Task: estimate the hybrid DFT (HSE06) result for KCa(N3)3 in R-3m.
Answer: calculated electronic band gap 4.68 eV